Calculated properties

Compound  Symmetry  Case  Theory  Result
MgZn3Se4  P-43m  interstitial Fe, an ordered alloy  r2SCAN meta-GGA  d_min(Fe–Se), q = +3 2.42 Å; d_min(Fe–Se), q = +2 2.48 Å; d_min(Fe–Se), q = +1 2.35 Å; d_min(Fe–Se), q = 0 2.35 Å
rock-salt lead monoselenide  -  Fe-on-Pb substitution  DD-RSH-CAM  d_min(Fe–Se), q = 0 2.62 Å; off-centre displacement of the Fe atom at charge 0 0.33 Å